Simulation summary

RPBE run on isolated Cr adatom on H-covered Ru(0001) (1 ML H, fcc sites) (remark: the same calculation in r2SCAN+rVV10 missed its lab check on barriers) finished: adatom migration barrier for hopping in the most favourable direction = 0.240 eV
DFT-PBEsol run on single Ir adatom on monolayer h-BN under 3% of biaxial tension (remark: the same calculation in r2SCAN+rVV10 missed its lab check on barriers; functionals disagree on its spin) finished: adatom migration barrier for hopping in the most favourable direction = 0.303 eV
r2SCAN+rVV10 run on one adsorbed O atom on the bare (100) surface of TaC (remark: this method missed its lab check on barriers) finished: adatom migration barrier for hopping in the most favourable direction = 1.317 eV
RPBE run on Rh adatom on Pd(100) (remark: the same calculation in r2SCAN+rVV10 missed its lab check on barriers; the slab's magnetism may be an artefact) finished: adatom migration barrier for hopping in the most favourable direction = 0.926 eV, energy barrier for the exchange mechanism with a surface atom = 0.613 eV
DFT-PBEsol run on V adatom on Mo(100) (remark: the same calculation in r2SCAN+rVV10 missed its lab check on barriers) finished: adatom migration barrier for hopping in the most favourable direction = 0.899 eV
DFT-PBEsol run on a single Mn adatom on Hf(0001) (remark: the same calculation in r2SCAN+rVV10 missed its lab check on barriers; the adatom is metastable, as it's lower once it enters or rearranges the surface) finished: adatom migration barrier for hopping in the most favourable direction = 0.050 eV
DFT-PBEsol run on one Ag adatom on monolayer WSe2 stretched biaxially by 1.5% (remark: the same calculation in r2SCAN+rVV10 missed its lab check on barriers) finished: adatom migration barrier for hopping in the most favourable direction = 0.079 eV
RPBE run on Pt self-adatom on Pt(111) in the presence of 0.25 ML Cl (remark: not checked against measurements; the search for paths was incomplete; the adatom is metastable, as it's lower once it enters or rearranges the surface; it may sink or react before it hops; a saddle lies slightly off the traced path; the clean slab's structure differs between functionals; the added element's arrangement is assumed) finished: adatom migration barrier for hopping in the most favourable direction = 0.674 eV
rev-vdW-DF2 run on one adsorbed Au atom on the bare (110) surface of NiAl (remark: the same calculation in r2SCAN+rVV10 missed its lab check on barriers) finished: adatom migration barrier for hopping in the most favourable direction = 0.287 eV
RPBE run on B adatom on Al(110) (remark: the same calculation in r2SCAN+rVV10 missed its lab check on barriers) finished: adatom migration barrier for hopping in the most favourable direction = 0.593 eV, hopping diffusion barrier E_hop along the next-easiest direction after the easiest = 0.948 eV
DFT-PBEsol run on isolated Co atom adsorbed on Ta(110) covered by two pseudomorphic Ti overlayers (remark: not checked against measurements; functionals disagree on its spin; the added element's arrangement is assumed) finished: adatom migration barrier for hopping in the most favourable direction = 0.302 eV, energy barrier for the exchange mechanism with a surface atom = 0.576 eV
r2SCAN+rVV10 run on single N adatom on 1L-WS2 (remark: this method missed its lab check on barriers; it may desorb before it hops; the adatom is metastable, as it's lower once it enters or rearranges the surface; it may sink or react before it hops; the saddle lies beneath the surface) finished: adatom migration barrier for hopping in the most favourable direction = 1.526 eV